Simulation summary

PH2F3 (Cmc21) was studied in r2SCAN+D4, where its volume per atom equals 11 A^3/atom.